DFT results

## rhombohedral Al3Ca2Pt (R-3m)
MS-B86bl results
N(E) within ~0.4 eV of EF: 0.442 states/eV per atom

## rhombohedral Rh2Ta3V3 (R32), neutral Rh vacancy defect, 32 atoms/cell
HISS results
N(E) within ~0.4 eV of EF: 0.513 states/eV per atom

## Ba2MgPd4In3 (C222), La substituting for Ba, 1 in 6
HSE03 results
N(E) within ~0.4 eV of EF: 0.489 states/eV per atom

## monoclinic C8Hf3NbTa4 (P2/m), P-on-C substitution (next to 3 Hf, 1 Nb and 2 Ta), 1-in-16 replacement
BEEF-vdW results
N(E) within ~0.4 eV of EF: 0.293 states/eV per atom

## orthorhombic MoNb2Si8W (Cmm2)
r2SCAN+SOC results
N(E) within ~0.4 eV of EF: 0.247 states/eV per atom

## tetragonal AlAsNi5 (P4/mmm), neutral Ni vacancy defect (10-fold site), 28 atoms/cell
PBEsol results
N(E) within ~0.4 eV of EF: 0.427 states/eV per atom

## orthorhombic MgO4RhZn (Imma), Ir-on-Rh substitution, 1-in-4 replacement
GAM results
N(E) within ~0.4 eV of EF: 0.496 states/eV per atom
spin polarization around the Fermi energy: -30.79 %
total magnetic moment per cell: 2.957 Bohr magnetons
maximum spin magnetic moment on a single atom: 0.913 Bohr magnetons

## orthorhombic Cu3PtZn4 (Pmma), Ga-on-Zn substitution (site 2 of 2), 1-in-16 replacement
PBEsol results
N(E) within ~0.4 eV of EF: 0.297 states/eV per atom

## hexagonal CaLaPt4Sn2 (P-6m2), Cd-on-Sn substitution, 1-in-8 replacement
optB88-vdW results
N(E) within ~0.4 eV of EF: 0.482 states/eV per atom

## trigonal In3Ni2 (P-3m1), Sc-on-Ni substitution, dopant: Sc, 5.56%
HSE06 results
N(E) within ~0.4 eV of EF: 0.258 states/eV per atom

## trigonal Al2O9Sr3Ta (P-3m1), Zn-on-Al substitution, 1-in-6 replacement
r2SCAN+rVV10 results
N(E) within ~0.4 eV of EF: 0.454 states/eV per atom

## VS2 (Cmce)
rev-vdW-DF2+SOC results
N(E) within ~0.4 eV of EF: 0.579 states/eV per atom
maximum spin magnetic moment on a single atom: 0.650 Bohr magnetons
maximum absolute local orbital moment: 0.001 Bohr magnetons

## cubic CuTa3 (Pm-3n), Nb-on-Ta substitution, 1-in-24 replacement
PBEsol results
N(E) within ~0.4 eV of EF: 1.118 states/eV per atom

## Ti2V3Fe (R-3m)
r2SCAN results
N(E) within ~0.4 eV of EF: 1.038 states/eV per atom

## tetragonal Au4Ba3La (P4/mmm), Ga-on-Au substitution (8-fold site), 1-in-16 replacement
HSE06 results
N(E) within ~0.4 eV of EF: 0.639 states/eV per atom

## tetragonal IrO4Ru (I41md), neutral Ru vacancy defect, 24 atoms/cell
PBEsol results
N(E) within ~0.4 eV of EF: 0.546 states/eV per atom

## hexagonal NbPd3 (P63/mmc)
HSE06 results
N(E) within ~0.4 eV of EF: 0.393 states/eV per atom
G_Hill: 92.02 GPa
modulus of elasticity (Hill average): 241.7 GPa
second-order elastic constant C11: 377.2 GPa
second-order elastic constant C12: 152.3 GPa
second-order elastic constant C13: 130.1 GPa

## tetragonal AgPt3 (I4/mmm), Pb-on-Ag substitution, dopant: Pb, 20%
PBEsol results
N(E) within ~0.4 eV of EF: 1.071 states/eV per atom

## tetragonal Au4BiPd3 (I4/mmm), neutral Pd vacancy defect (next to 8 Au and 4 Bi), 32 atoms/cell
HSE06 results
N(E) within ~0.4 eV of EF: 0.327 states/eV per atom

## HfTaNb6 (Amm2), neutral Ta-on-Nb antisite (site 2 of 4), 32-atom cell
PBEsol results
N(E) within ~0.4 eV of EF: 1.392 states/eV per atom

## Sr4CaAl9 (R-3m), neutral O interstitial, 28-atom cell
r2SCAN+D3(BJ) results
N(E) within ~0.4 eV of EF: 0.377 states/eV per atom

## monoclinic Co2Ni4Pd5 (P2/m), Al-on-Co substitution, 1-in-6 replacement
N12 results
N(E) within ~0.4 eV of EF: 1.327 states/eV per atom
spin polarization around the Fermi energy: -46.14 %
total magnetic moment per cell: 17.68 Bohr magnetons
maximum spin magnetic moment on a single atom: 1.770 Bohr magnetons

## monoclinic Ba4Cu3 (C2/m)
HSE06 results
N(E) within ~0.4 eV of EF: 0.702 states/eV per atom
G_Hill: 8.40 GPa
modulus of elasticity (Hill average): 21.20 GPa
isotropic Poisson ratio (VRH): 0.262
polycrystalline longitudinal sound velocity: 2.438 km s⁻¹
transverse wave speed cT in a polycrystalline solid: 1.385 km s⁻¹

## tetragonal Pt6SnZr (P4/mmm), Hf-on-Zr substitution, 1-in-4 replacement
r2SCAN results
N(E) within ~0.4 eV of EF: 0.295 states/eV per atom